Simulation summary

We ran DFT-PBEsol on a W_Si center in hexagonal pentatitanium trisilicide (1 out of 12) and found that its ΔE_sub is 3.44 eV.

We ran DFT (r2SCAN) on a (001) slab of Zr₃NbN₃ (Cmcm) (t_film = 4.6 Å) and found that its electron work function is 2.95 eV.

When Ti₂RuAl₃ (P6₃/mmc) is calculated with hybrid DFT (HSE06), the DOS within ~0.4 eV of E_F is 0.586 states/eV per atom.

When Re₂STe₃ (P-1) is calculated with r²SCAN+D3(BJ), the a-axis length is 6.900 Å, the lattice constant b is 6.958 Å and the lattice parameter c is 7.086 Å.

We ran optB88-vdW on Bi substituting for In in Co4InSe8 (F-43m) (1 in 4) and found that its DOS within ~0.4 eV of E_F is 0.665 states/eV per atom.

We ran DFT-PBEsol on MgScZn3 (Cmcm) and found that its frequency of the lowest Γ-point optical mode (negative values denote imaginary frequencies) is 57.85 cm⁻¹.

When the (001) surface of Sn3AsTe2 (C2/m) (6.6 Å film) is calculated with vdW-DF3-opt1, the electron work function is 4.84 eV.

When the (11-20) surface of BeCd4SSe4 (R3m) (8.2 Å film) is calculated with hybrid DFT (HSE06), the calculated VBM–CBM gap is 2.48 eV.

When FeSb2Se4 (P-1) is calculated with DFT (r2SCAN) (remark: not the ground state; doubtful: the cell isn't fully relaxed), the DOS within ~0.4 eV of E_F is 0.110 states/eV per atom, the spin polarization near E_F is -87.43 % and the maximum site-projected spin moment is 3.484 Bohr magnetons.

When a (0001) slab of Au₂Ga₂Sn (P6₃/mmc) (t_film = 19.1 Å) is calculated with rev-vdW-DF2 (remark: doubtful: it includes the strain energy of another functional's geometry), the surface energy is 0.82 J/m2.

When a (10-11) slab of Al₄HfZr₂C₆ (R-3m) (t_film = 8.6 Å) is calculated with DFT (r2SCAN), the ⟨d_NN⟩ is 2.048 Å, the film thickness measured between the outermost atomic centers is 7.461 Å and the shortest interatomic distance d_min is 1.885 Å.

When Cs₂Ga₂P₂O (C2/m) is calculated with OFR2, the calculated VBM–CBM gap is 1.36 eV.

When the (010) surface of BiAs3Se6 (P21/m) (7.7 Å film) is calculated with DFT-PBEsol, the calculated VBM–CBM gap is 0.66 eV.

When Cu₂CdGeS₂Se₂ (C2) is calculated with MS0, the calculated maximum bandgap in the neighbourhood of the Fermi energy is 0.392 eV and the calculated highest occupied to lowest unoccupied eigenvalue gap is 0.392 eV.

We ran hybrid DFT (HSE06) on a (010) slab of Cd₂SeTe (Pmc2₁) (t_film = 7.7 Å) and found that its ionisation energy is 5.76 eV.

When a (11-20) slab of CsHgInCl₆ (P312) (t_film = 10.1 Å) is calculated with DFT (r2SCAN), the electron affinity is 4.35 eV.

When a vanadium substitutional on Nb (site 2 of 5) in Nb₁₄MoIn (P4/mmm) (1 out of 28) is calculated with DFT (LDA), the DOS within ~0.4 eV of E_F is 1.111 states/eV per atom.

When a (10-10) film of VIrGa (about 12 Å thick, orientation given in the ordered crystal's axes, with indium in place of the outermost gallium) is calculated with DFT (r2SCAN), the DOS within ~0.2 eV of E_F is 0.772 states/eV per atom.

We ran DFT (r2SCAN) on a Pb_Si center in Y₂Pt₄Ga₃Si (P-4m2) (1 out of 4) and found that its a-axis length is 4.159 Å, its lattice parameter c is 10.59 Å, its doped-site bond distance d_avg, averaged over the 4 nearest neighbours is 2.713 Å and its volume change per atom is 1.885 %.

We ran DFT-PBEsol on the (010) surface of BiSeI (Pnma) (6.3 Å film) and found that its ionisation energy is 5.45 eV. Experimentally, BiSeI (Pnma) has an ionisation energy of 6.3 eV (approximate; BiOI contamination observed on sample surface).

We ran DFT (r2SCAN) on a B_C center in Ti₃TaC (C2/m) (1 out of 6) and found that its a-axis length is 9.688 Å, its lattice constant b is 4.271 Å, its lattice parameter c is 8.159 Å, its doped-site bond distance d_avg, averaged over the 6 nearest neighbours is 2.172 Å and its volume change per atom is 0.677 %.

We ran HSE03 on the (110) surface of IrCoCuAl (F-43m) (8.2 Å film) and found that its electron work function is 4.68 eV.

When NbSeTe (R3m) is calculated with rVV10, the elastic constant C13 is 12.87 GPa, the elastic constant C33 is 55.31 GPa, the elastic constant C44 is 11.14 GPa and the Voigt-Reuss-Hill Poisson ratio ν_VRH is 0.270.

We ran DFT-PBEsol on a (100) slab of W₇Ag (Cmmm) (t_film = 4.7 Å) and found that its electron work function is 4.31 eV.